TiW8 in I4/mmm, (310) surface by r2SCAN → surface energy σ 3.96 J m⁻²